cubic niobium monocarbide (Fm$\bar{3}$m, No. 225), vacancy-mediated migration of silicon, substitutional on the Nb site, paired with V_Nb by optB86b-vdW on r²SCAN geometries (remark: the same calculation in r2SCAN missed its lab check) -> activation energy for diffusion with a frozen-in vacancy concentration 3.94 eV
cubic gallium arsenide (F$\bar{4}$3m, No. 216), Ga-site Cr impurity at the Lomer edge dislocation with As core, Burgers vector 1/2⟨110⟩, line along ⟨110⟩, glide plane (001), core structure: 5/7 ring, one defect per 16.0 Å of line by r2SCAN meta-GGA (remark: the crystal between the cell's cores is strongly sheared) -> d$_{min}$(Cr–X) in bulk, X = any neighboring atom, charge state -1 2.46 angstrom, Löwdin charge of Cr in the bulk, charge state -1 0.86 e, Hirshfeld magnetic moment of Cr in the bulk in charge state -1 3.57 Bohr magnetons
vacancy-compensated Ho-doped Pca2₁ HfO$_2$, Ho on 6.25% of cation sites and vacancies on 1.56% of O sites, mechanically free, single Hf$_{30}$Ho$_2$O$_{63}$ SQS, monodomain, long axis as 1, polarization as 3, sign of P taken from the fluorite reference by GGA-PBEsol (remark: not checked against measurements) -> piezoelectric strain constant d$_{33}$ -2.0 pm/V, piezoelectric strain constant d$_{31}$ -2.1 pm/V, piezoelectric strain constant d$_{32}$ -2.0 pm/V, piezoelectric strain constant d$_{15}$ -2.3 pm/V, piezoelectric strain constant d$_{24}$ 7.6 pm/V, d33,f piezo coefficient of a clamped thin film (c-axis direction) -3.38 pm/V
SiI$_3$OCH$_3$* → CH$_3$O* + SiI$_3$* on the Si-terminated ZrSi$_2$(021) surface (c < a < b) by RPBE//rev-vdW-DF2 (remark: the path may rise further; only an estimate, as no saddle converged; further bonds break past the saddle; the reactant is unbound in this method, so this means little) -> reaction barrier measured from the adsorbed reactant 0.34 eV